monoclinic hafnium dioxide [P2_1/c, No. 14], Ba dopant on a Hf site complexed with a W dopant on a Hf site, charge +1, spin 1/2, about C1 symmetry, nucleus: Ba with 8 O at 2.41 to 3.27 Å, part of the defect, 4.43 Å from the atom with the most spin by r2SCAN on HSE06 geometries (remark: a lower, rearranged state exists; the isotropic part lacks core polarization) => isotropic ¹³⁷Ba hyperfine coupling a 86.8 MHz, anisotropic ¹³⁷Ba hyperfine parameter b (A∥ = a + 2b) 28.6 MHz